Computed values

1. cubic CsHgCl3 in Pm-3m: DFT-PBE E<sub>f</sub> -1.2 eV per atom
2. PdFe5 in P-6m2: LDA (VWN) N(E) within ~0.2 eV of E<sub>F</sub> 1.482 states/eV per atom, spin polarisation near the Fermi level 19.08 %, maximum atom-resolved spin moment 1.865 μ_B